crystal & space group & system & theory & remark & result \\
\hline
Ta$_4$Pd$_3$Pt & No. 42 & - & MACE-MPA-0 (machine-learned potential) & - & cell volume per atom 16.3 Å³/atom \\
C$_{10}$H$_8$Br$_2$F$_2$Sb$_2$Pt & No. 2 & - & r2SCAN & - & calculated energy gap 0.63 eV \\
Ta$_5$W$_4$Mo & No. 123 & under uniaxial strain of -1.5% in the [110] direction & r2SCAN & - & DOS within ~0.2 eV of E$_F$ 0.668 states/eV per atom; strain energy 2.138 meV/atom; stress along the uniaxial loading direction (positive for tension) -2.916 GPa \\
AgAl2S4 & P-42m & - & HSE06 & - & calculated energy gap 0.00 eV \\
Mg$_2$ZrTiN$_4$ & No. 10 & - & PBEsol & doubtful & electron effective mass 0.38 m0 \\
Sc$_3$AgZn$_2$ & No. 164 & - & PET-OMat-S (machine-learned potential) & without LO-TO splitting & highest Γ-point phonon frequency 204 cm^-1 \\
In$_3$AsSb$_2$ & No. 164 & 33% unlike-species pairs, P3m1 ordering & MS-PBEl & doubtful: it includes the strain energy of another functional's geometry & E$_{rel}$ (reference: P$\bar{3}$m1 ordering, 33% unlike pairs) 0.646 meV/atom \\
krypton & No. 229 & - & PET-OMat-S+D3(BJ) (machine-learned potential) & - & arithmetic mean of the Voigt and Reuss shear moduli 0.69 GPa; isotropic Young's modulus in the Voigt–Reuss–Hill (VRH) scheme 1.96 GPa; energy relative to fcc 1.72 meV/atom; VRH Poisson's ratio 0.414 \\
Li$_2$HgGeS$_3$Se & No. 9 & - & AM05 & doubtful: it includes the strain energy of another functional's geometry & relative energy vs. Cm ordering 6.401 meV/atom \\
La$_2$NiCu & No. 38 & - & PET-OMat-S (machine-learned potential) & - & cell volume per atom 23.9 Å³/atom \\
C$_3$Si & No. 51 & (001) in-plane biaxial strain of +3% & r2SCAN & - & calculated smallest valence-to-conduction band gap at the same k-point 0.943 eV \\
YTaN$_2$O & No. 99 & under 2.5 GPa pressure & PBEsol & - & cell volume per atom 13.0 Å³/atom \\